When orthorhombic CoFeAs$_{2}$ (Pmn2$_{1}$, No. 31) (-1.2% biaxial strain in the (001) plane) is calculated with PET-OMAD-S (machine-learned potential), the ΔE vs. the undeformed cell is 3.668 meV per atom and the average in-plane stress (tensile positive) is -3.755 GPa.
When orthorhombic SiGeO$_{4}$ (Cmmm, No. 65) (+3% uniaxial strain along [001]) is calculated with PBE, the ΔE vs. the undeformed cell is 10.62 meV per atom and the uniaxial stress (tension positive) is 12.69 GPa.
We ran EAM (force field) on monoclinic PtCo$_{2}$Fe (P2/m, No. 10) (+2.25% shear strain between [010] and [100]) and found that its ΔE vs. the undeformed cell is 1.308 meV per atom and its shear stress is 1.567 GPa.
We ran PBEsol on trigonal SnSi$_{5}$C$_{6}$ (P3m1, No. 156) (-2% uniaxial strain along [1-100]) and found that its ΔE vs. the undeformed cell is 5.754 meV per atom and its uniaxial stress (tension positive) is -8.140 GPa.
We ran PBEsol on trigonal ZnCdS$_{2}$ (P3m1, No. 156) (+1% uniaxial strain along [11-20]) (remark: doubtful: it includes the strain energy of another functional's geometry) and found that its ΔE vs. the undeformed cell is 1.879 meV per atom.
When monoclinic Cu$_{2}$Pt (C2/m, No. 12) (+3% biaxial strain in the (001) plane, other dimensions held) is calculated with PET-MAD-S 1.6 (machine-learned potential), the ΔE vs. the undeformed cell is 25.58 meV per atom and the average in-plane stress (tensile positive) is 9.753 GPa.
When ZrHf2TiS8 (C222) (+3% uniaxial strain along [001], other dimensions held) is calculated with LDA, the ΔE vs. the undeformed cell is 9.799 meV per atom and the uniaxial stress (tension positive) is 4.926 GPa.
We ran rigid-ion Morse (force field) on cubic MgO (Fm-3m, No. 225) (+3% biaxial strain in the (001) plane) and found that its ΔE vs. the undeformed cell is 15.22 meV per atom and its average in-plane stress (tensile positive) is 7.887 GPa.
We ran PBEsol on monoclinic Ge$_{2}$Bi$_{2}$Te$_{5}$ (Cm, No. 8) (+1% biaxial strain in the (010) plane) and found that its ΔE vs. the undeformed cell is 1.345 meV per atom and its average in-plane stress (tensile positive) is 0.731 GPa.
When orthorhombic NbTaP$_{2}$ (Imm2, No. 44) (-3% biaxial strain in the (010) plane, other dimensions held) is calculated with PET-MAD-S 1.6 (machine-learned potential), the ΔE vs. the undeformed cell is 37.25 meV per atom and the average in-plane stress (tensile positive) is -13.34 GPa.
We ran LDA on monoclinic SnGeSb$_{2}$Te$_{5}$ (Cm, No. 8) (-1% biaxial strain in the (010) plane) and found that its ΔE vs. the undeformed cell is 1.855 meV per atom and its average in-plane stress (tensile positive) is -0.995 GPa.
We ran optB88-vdW on GeSb2SeTe3 (R3m) (-0.75% uniaxial strain along [11-20]) and found that its ΔE vs. the undeformed cell is 0.283 meV per atom and its uniaxial stress (tension positive) is -0.385 GPa.
When layered lithium cobalt dioxide (+1.5% uniaxial strain along [0001]) is calculated with revPBE, the ΔE vs. the undeformed cell is 1.001 meV per atom and the uniaxial stress (tension positive) is 2.872 GPa.
We ran PBEsol on a nanosheet of TiZrHfSe$_{6}$ (+0.75% biaxial strain in its plane) and found that its ΔE vs. the undeformed cell is 0.780 meV per atom and its mean in-plane stress (σ$_{xx}$ + σ$_{yy}$)/2 (negative in compression) is 0.603 N/m.
We ran MACE-MPA-0 (machine-learned potential) on cubic SnTiPb$_{2}$O$_{6}$ (Fm-3m, No. 225) (-1% uniaxial strain along [110]) and found that its ΔE vs. the undeformed cell is -0.061 meV per atom and its uniaxial stress (tension positive) is -0.948 GPa.
We ran rigid-ion Morse (force field) on ZrTiO4 (C2/m) (-0.5% biaxial strain in the (001) plane) and found that its ΔE vs. the undeformed cell is 0.746 meV per atom and its average in-plane stress (tensile positive) is -1.867 GPa.
When trigonal ZnCd$_{3}$S$_{4}$ (P3m1, No. 156) (-1.2% biaxial strain in the (0001) plane) is calculated with Stillinger-Weber (force field), the ΔE vs. the undeformed cell is 3.190 meV per atom and the average in-plane stress (tensile positive) is -1.846 GPa.
We ran SevenNet-0 (machine-learned potential) on orthorhombic ZnCdSSe (Pmm2, No. 25) (-0.8% biaxial strain in the (001) plane) and found that its ΔE vs. the undeformed cell is 0.505 meV per atom and its average in-plane stress (tensile positive) is -0.411 GPa.
When SiSn (Pmma) (-2.4% biaxial strain in the (100) plane) is calculated with GFN1-xTB (tight binding), the ΔE vs. the undeformed cell is 11.78 meV per atom and the average in-plane stress (tensile positive) is -2.753 GPa.
When rhombohedral Sn$_{4}$KP$_{3}$O$_{12}$ (R3c, No. 161) (+1.2% biaxial strain in the (0001) plane) is calculated with SevenNet-l3i5 (machine-learned potential) (remark: doubtful: this method may have relaxed the cell to another structure than the given one), the ΔE vs. the undeformed cell is 0.438 meV per atom and the average in-plane stress (tensile positive) is 0.306 GPa.
When tetragonal TaTiBa$_{2}$O$_{6}$ (P4/mmm, No. 123) (-2.25% biaxial strain in the (001) plane, other dimensions held) is calculated with PBE (remark: doubtful), the ΔE vs. the undeformed cell is 19.91 meV per atom.
We ran PET-OMat-S (machine-learned potential) on tetragonal ZrSiO$_{4}$ (I4$_{1}$/amd, No. 141) (+0.75% uniaxial strain along [001]) and found that its ΔE vs. the undeformed cell is 0.661 meV per atom and its uniaxial stress (tension positive) is 2.502 GPa.
When monoclinic Ag (C2/m, No. 12) (+1.2% biaxial strain in the (001) plane) is calculated with CHGNet 0.3.0 (machine-learned potential), the ΔE vs. the undeformed cell is 0.914 meV per atom and the average in-plane stress (tensile positive) is 0.646 GPa.
We ran Stillinger-Weber (force field) on a nanosheet of WSSe (-1.5% biaxial strain in its plane) and found that its ΔE vs. the undeformed cell is 6.509 meV per atom and its mean in-plane stress (σ$_{xx}$ + σ$_{yy}$)/2 (negative in compression) is -2.416 N/m.